DFT results

r²SCAN+D4 run on C2H8ClN (C2/m) finished: computed smallest direct gap = 6.152 eV
DFT-HSE06 run on orthorhombic Fr3KBr4 (Cmmm, no. 65), +3% uniaxial deformation along [010], cell otherwise fixed finished: mean distance to the nearest neighbour = 3.616 Å, shortest distance from K to its first shell of neighbours = 3.523 Å, longest distance from K to its first shell of neighbours = 3.626 Å
DFT-r2SCAN run on hexagonal Ba2PtCuSb2 (P-6m2, no. 187) finished: computed band gap = 0.00 eV
DFT-HSE06 run on triclinic BeCu2SiTeSe3 (P1, no. 1), P1 site ordering, fraction of unlike pairs = 67% finished: computed band gap = 1.89 eV
DFT-PBEsol run on triclinic Ga3Al5As8 (P1, no. 1) finished: volume = 22.8 Å³ per atom
r²SCAN-L run on tetragonal SnSiP2 (I-42d, no. 122) finished: density of states within about 0.2 eV of the Fermi level = 0.103 states/eV per atom
r²SCAN+SOC run on rhombohedral V2WNb2 (R-3m, no. 166) finished: computed band gap = 0.00 eV
PET-OMat-S (machine-learned potential) run on tetragonal Co2AlSn (I4/mmm, no. 139) finished: transverse speed of sound in a polycrystal = 2.621 km/s, elastic Debye temperature = 366.1 K
rSCAN run on trigonal Ni2Au (P-3m1, no. 164) finished: magnetic moment = 0.45 μB per atom
rVV10 run on orthorhombic SiCl2F3I (Cmce, no. 64), at 0.5 gigapascals finished: electron effective mass = 1.29 electron masses
r²SCAN+SOC run on CrRu2MgZn (Pmmn), +0.75% biaxial strain in the (100) plane finished: density of states within about 0.4 eV of the Fermi level = 0.688 states/eV per atom
HSE06+D3(BJ) run on monoclinic InAsS (C2/m, no. 12), using the InSbS cell parameters finished: computed band gap = 1.13 eV
DFT-HSE06 run on CaMnO2 (P4/mmm), spins 90° spiral finished: magnetic moment = 0.00 μB per atom
DFT-r2SCAN run on tetragonal MnFeIr2Co2Pb2 (P-4m2, no. 115), using the MnFeIr2Co2Ga2 cell parameters finished: density of states within about 0.2 eV of the Fermi level = 0.348 states/eV per atom, spin polarisation near the Fermi level = -8.09 %, largest spin moment on one atom = 3.653 μB
DFT-r2SCAN run on monoclinic NiMo2Si2 (C2/m, no. 12) finished: density = 7.698 g/cm³, mean distance to the nearest neighbour = 2.309 Å, lattice constant a = 9.683 Å, lattice constant b = 3.521 Å, lattice constant c = 8.887 Å, β of the conventional cell = 119.1 °
DFT-HSE06 run on orthorhombic CrAs2 (Pnn2, no. 34), at 7.5 gigapascals finished: largest spin moment on one atom = 2.849 μB